DFT results

triclinic Ca$_2$FeO$_6$Rh (P-1, #2), (001) facet, top layer a half-occupied layer of Fe, then O | DFT-r2SCAN | tensile surface stress averaged over directions -1.2 N/m
hexagonal As$_2$BaSr (P-62m, #189), (10-11) facet, top layer a half-occupied layer of Sr, then BaAs | r2SCAN+rVV10 | mean surface energy 0.77 J/m² | filled surface states above valence top 0.40 eV | mean tensile surface stress averaged over directions 0.4 N/m
antiperovskite AlNTi$_3$, neutral V$_{Al}$ center, Al-rich | DFT-r2SCAN | formation energy 2.70 eV
tetragonal K$_2$O$_{12}$P$_4$Sr (I-4, #82), (100) facet, top layer O, then a half-occupied layer of O, P, 3 O, P and O | DFT-r2SCAN | filled surface states above valence top 1.50 eV | tensile surface stress averaged over directions -0.7 N/m